{"compound": "Dy3NS3", "space_group": "Pnma", "method": "r²SCAN", "electron mass (along b) [m_e]": 0.26, "electron mass (along c) [m_e]": 0.90, "electron mass (along a) [m_e]": 1.2}
{"compound": "VK4Br6", "space_group": "R-3c, No. 167", "method": "r²SCAN+U+rVV10", "electron mass (in the ab plane) [m_e]": 9.2, "electron mass (along c) [m_e]": 8.9}
{"compound": "MoCd2NaF8", "space_group": "Cmmm, No. 65", "method": "r²SCAN+U", "electron mass (along c) [m_e]": 0.54, "electron mass (along a) [m_e]": 0.56, "electron mass (along b) [m_e]": 0.61}
{"compound": "Sn2BaIF5", "space_group": "Pmma, No. 51", "method": "r²SCAN", "electron mass (along a) [m_e]": 0.33, "electron mass (along b) [m_e]": 0.53, "electron mass (along c) [m_e]": 1.1}
{"compound": "Bi2AgF12", "space_group": "P-1, No. 2", "method": "r²SCAN+rVV10", "electron mass (at 3° from b) [m_e]": 14, "electron mass (at 10° from the normal to the bc plane) [m_e]": 47}
{"compound": "Ca4SiP4", "space_group": "P4_2/nmc, No. 137", "method": "r²SCAN", "electron mass (in the ab plane) [m_e]": 0.50, "electron mass (along c) [m_e]": 1.7}
{"compound": "InBiO4", "space_group": "P2/c, No. 13", "method": "r²SCAN", "electron mass (at 4° from a) [m_e]": 0.13, "electron mass (at 4° from the normal to the ab plane) [m_e]": 0.15, "electron mass (along b) [m_e]": 0.15}
{"compound": "CrOSe", "space_group": "C2/m, No. 12", "method": "r²SCAN", "electron mass (along b) [m_e]": 1.0, "electron mass (at 19° from the normal to the bc plane) [m_e]": 1.2, "electron mass (at 19° from c) [m_e]": 9.6}
{"compound": "CuPt-ordered Ga0.5Al0.5As", "space_group": "R3m, No. 160", "method": "r²SCAN", "electron mass (in the ab plane) [m_e]": 0.085, "electron mass (along c) [m_e]": 0.15}
{"compound": "Al(OH)2I·2H2O", "space_group": "C2/c, No. 15", "method": "r²SCAN+rVV10", "electron mass (at 16° from a) [m_e]": 0.37, "electron mass (at 16° from the normal to the ab plane) [m_e]": 0.40, "electron mass (along b) [m_e]": 0.42}
{"compound": "CrNaCs2Cl6", "space_group": "P-3m1, No. 164", "method": "r²SCAN+U+rVV10", "electron mass (in the ab plane) [m_e]": 3.2}
{"compound": "IrTeI", "space_group": "P21/m", "method": "r²SCAN+rVV10", "electron mass (at 13° from the normal to the ab plane) [m_e]": 0.22, "electron mass (at 13° from a) [m_e]": 0.65, "electron mass (along b) [m_e]": 0.89}
{"compound": "C14H17N3O4S", "space_group": "P-1, No. 2", "method": "r²SCAN+rVV10", "electron mass (along b) [m_e]": 5.4}
{"compound": "CrCuO2", "space_group": "C2/m, No. 12", "method": "r²SCAN+U", "electron mass (at 9° from [10−1]) [m_e]": 0.72, "electron mass (along [101]) [m_e]": 1.0, "electron mass (along b) [m_e]": 1.4}
{"compound": "C14H12N2O2", "space_group": "Pc", "method": "r²SCAN+rVV10", "electron mass (along b) [m_e]": 6.4, "electron mass (at 21° from [101]) [m_e]": 12}
{"compound": "C14H20CoCuN4O12", "space_group": "P-1, No. 2", "method": "r²SCAN+rVV10", "electron mass (at 4° from b) [m_e]": 2.9, "electron mass (at 22° from a) [m_e]": 8.3, "electron mass (at 8° from the normal to the ab plane) [m_e]": 25}
{"compound": "RuCuSr2O6", "space_group": "C2/m, No. 12", "method": "r²SCAN", "electron mass (at 11° from c) [m_e]": 2.8, "electron mass (along b) [m_e]": 3.2, "electron mass (at 11° from the normal to the bc plane) [m_e]": 7.6}
{"compound": "IrTaSe4", "space_group": "Pmn2_1, No. 31", "method": "r²SCAN+rVV10", "electron mass (along a) [m_e]": 0.35, "electron mass (along b) [m_e]": 5.3, "electron mass (along c) [m_e]": 17}
{"compound": "ZrGa3Cl7", "space_group": "Cm, No. 8", "method": "r²SCAN+rVV10", "electron mass (along b) [m_e]": 2.0, "electron mass (along a) [m_e]": 5.0, "electron mass (normal to the ab plane) [m_e]": 15}
{"compound": "Y2ZnPtO6", "space_group": "P21/c", "method": "r²SCAN", "electron mass (along b) [m_e]": 1.3, "electron mass (at 9° from the normal to the ab plane) [m_e]": 2.0, "electron mass (at 9° from a) [m_e]": 2.9}
{"compound": "Ba3Br5Cl", "space_group": "C2/c, No. 15", "method": "r²SCAN+rVV10", "electron mass (along b) [m_e]": 0.75, "electron mass (at 2° from c) [m_e]": 0.76, "electron mass (at 2° from the normal to the bc plane) [m_e]": 0.80}
{"compound": "ZnHoCsTe3", "space_group": "Cmcm, No. 63", "method": "r²SCAN+rVV10", "electron mass (along a) [m_e]": 0.21, "electron mass (along c) [m_e]": 1.1, "electron mass (along b) [m_e]": 6.0}
{"compound": "U2LaNa3Te6", "space_group": "C2/m, No. 12", "method": "r²SCAN+rVV10", "electron mass (along b) [m_e]": 0.41, "electron mass (normal to the bc plane) [m_e]": 0.46, "electron mass (along c) [m_e]": 0.61}
{"compound": "Bi3AuO6", "space_group": "Cmc21", "method": "r²SCAN", "electron mass (along a) [m_e]": 0.58, "electron mass (along b) [m_e]": 1.2, "electron mass (along c) [m_e]": 2.0}